Computed values

crystal  symmetry  system  theory  DOS within ~0.4 eV of EF [states/eV per atom]
Sc7Ge2Te2  Imm2  Va_{Te}^0 (7-fold site), 33-atom supercell  hybrid DFT (HSE06)  0.642